Simulation summary

HSE06 on r²SCAN geometries gives a Ga atom (bonded to 4 O; 2.36 Å from the defect) at an O vacancy (charge +2; the missing O was bonded to 3 In and 1 Ga; nearest metals In at 2.2 Å, Ga at 2.4 Å, In at 2.4 Å, In at 2.6 Å and Ga at 3.4 Å) in InGaZnO₄ in the amorphous state (remark: such values missed their lab check; a learned potential made the glass) a gallium-71 quadrupolar coupling C_Q of -22.5 MHz.